Calculated properties

Q: What does GGA-PBEsol give for hexagonal In₃MgSc₅ in P6₃/mcm (wavelength: 633, thickness: 10)?
A: The minimum plasma frequency over polarization directions is 1.63 eV, the median-to-maximum ratio of the plasma frequencies along the three principal axes is 0.57, the reflectance (633 nm) is 48 %, the plasmonic figure of merit −ε′/ε″ at 633 nm is 0.00, the perceptual lightness L* is 74 and the CIE a* is 0.00.

Q: What does GGA-PBEsol give for trigonal Ga₂Co₃Ta in P3̄m1 (wavelength: 555, thickness: 200)?
A: The minimum plasma frequency over polarization directions is 1.96 eV, the median-to-maximum ratio of the plasma frequencies along the three principal axes is 0.87, the reflectance (555 nm) is 52 %, the plasmonic figure of merit −ε′/ε″ at 555 nm is 0.00, the perceptual lightness L* is 77 and the CIE a* is -2.

Q: What does r²SCAN give for tetragonal Zr₂YN₃ in I4/mmm?
A: The minimum plasma frequency over polarization directions is 5.33 eV, the median-to-maximum ratio of the plasma frequencies along the three principal axes is 1, the solar absorptance of a flat surface is 26 %, the visible light transmittance of a film 10 nm thick is 83 %, the plasmonic figure of merit −ε′/ε″ at 633 nm is 4.24 and the reflectance (633 nm) is 87 %.

Task: estimate the r²SCAN result for Ti6Ni7 in I4/mmm (wavelength: 633, thickness: 10).
Answer: minimum plasma frequency over polarization directions 1.73 eV, median-to-maximum ratio of the plasma frequencies along the three principal axes 0.99, reflectance (633 nm) 40 %, plasmonic figure of merit −ε′/ε″ at 633 nm 0.00, perceptual lightness L* 73 and CIE a* -2

Task: estimate the r²SCAN+rVV10 result for tetragonal In₄S in I4/m (wavelength: 193, thickness: 10).
Answer: minimum plasma frequency over polarization directions 6.13 eV, median-to-maximum ratio of the plasma frequencies along the three principal axes 0.87, reflectance (193 nm) 64 %, plasmonic figure of merit −ε′/ε″ at 193 nm 1.57, perceptual lightness L* 86 and CIE a* -1

Q: What does GGA-PBEsol give for hexagonal Pb₃NiHo₅ in P6₃/mcm (wavelength: 300, thickness: 10)?
A: The minimum plasma frequency over polarization directions is 1.86 eV, the median-to-maximum ratio of the plasma frequencies along the three principal axes is 0.60, the reflectance (300 nm) is 45 %, the plasmonic figure of merit −ε′/ε″ at 300 nm is 0.04, the perceptual lightness L* is 75 and the CIE a* is -1.

Task: estimate the r²SCAN+rVV10 result for rhombohedral TaBi₆O₁₂ in R3̄.
Answer: minimum plasma frequency over polarization directions 0.88 eV, median-to-maximum ratio of the plasma frequencies along the three principal axes 1, solar absorptance of a flat surface 82 %, visible light transmittance of a film 10 nm thick 88 %, plasmonic figure of merit −ε′/ε″ at 1064 nm 0.00 and reflectance (1064 nm) 13 %

Q: What does r²SCAN+rVV10 give for tetragonal Y₂CaO₂ in I4/mmm?
A: The minimum plasma frequency over polarization directions is 0.85 eV, the median-to-maximum ratio of the plasma frequencies along the three principal axes is 1, the solar absorptance of a flat surface is 48 %, the visible light transmittance of a film 10 nm thick is 75 %, the plasmonic figure of merit −ε′/ε″ at 1550 nm is 1.78 and the reflectance (1550 nm) is 78 %.

Q: What does GGA-PBEsol give for orthorhombic Sc₄O in Cmce (wavelength: 633, thickness: 10)?
A: The minimum plasma frequency over polarization directions is 1.78 eV, the median-to-maximum ratio of the plasma frequencies along the three principal axes is 0.55, the reflectance (633 nm) is 53 %, the plasmonic figure of merit −ε′/ε″ at 633 nm is 0.16, the perceptual lightness L* is 75 and the CIE a* is 4.

Task: estimate the r²SCAN result for orthorhombic Nb₂LaRb₂O₇ in Cmcm.
Answer: minimum plasma frequency over polarization directions 0.03 eV, median-to-maximum ratio of the plasma frequencies along the three principal axes 0.97, solar absorptance of a flat surface 78 %, visible light transmittance of a film 10 nm thick 95 %, plasmonic figure of merit −ε′/ε″ at 633 nm 0.00 and reflectance (633 nm) 6 %

Task: estimate the r²SCAN result for Y3TeSe3 in I4132.
Answer: minimum plasma frequency over polarization directions 2.43 eV, median-to-maximum ratio of the plasma frequencies along the three principal axes 1, solar absorptance of a flat surface 72 %, visible light transmittance of a film 10 nm thick 84 %, plasmonic figure of merit −ε′/ε″ at 633 nm 0.00 and reflectance (633 nm) 16 %

Task: estimate the GGA-PBEsol result for orthorhombic YGe₃ in Cmcm (wavelength: 633, thickness: 10).
Answer: minimum plasma frequency over polarization directions 3.03 eV, median-to-maximum ratio of the plasma frequencies along the three principal axes 0.95, reflectance (633 nm) 67 %, plasmonic figure of merit −ε′/ε″ at 633 nm 0.42, perceptual lightness L* 84 and CIE a* -1

Task: estimate the r²SCAN result for Co2FeSi in Fm-3m.
Answer: minimum plasma frequency over polarization directions 6.31 eV, median-to-maximum ratio of the plasma frequencies along the three principal axes 1, solar absorptance of a flat surface 42 %, visible light transmittance of a film 10 nm thick 12 %, plasmonic figure of merit −ε′/ε″ at 633 nm 0.00 and reflectance (633 nm) 51 %

Q: What does r²SCAN give for Y3GaN in Pm-3m?
A: The minimum plasma frequency over polarization directions is 3.25 eV, the median-to-maximum ratio of the plasma frequencies along the three principal axes is 1, the solar absorptance of a flat surface is 51 %, the visible light transmittance of a film 10 nm thick is 23 %, the plasmonic figure of merit −ε′/ε″ at 633 nm is 0.00 and the reflectance (633 nm) is 59 %.

Q: What does r²SCAN give for tetragonal V₅SiB₂ in I4/mcm (wavelength: 430, thickness: 10)?
A: The minimum plasma frequency over polarization directions is 2.93 eV, the median-to-maximum ratio of the plasma frequencies along the three principal axes is 0.90, the reflectance (430 nm) is 50 %, the plasmonic figure of merit −ε′/ε″ at 430 nm is 0.00, the perceptual lightness L* is 77 and the CIE a* is 3.

Q: What does r²SCAN give for CuAl2-type Ta2Ni in I4/mcm (wavelength: 633, thickness: 10)?
A: The minimum plasma frequency over polarization directions is 3.73 eV, the median-to-maximum ratio of the plasma frequencies along the three principal axes is 0.86, the reflectance (633 nm) is 59 %, the plasmonic figure of merit −ε′/ε″ at 633 nm is 0.08, the perceptual lightness L* is 81 and the CIE a* is -1.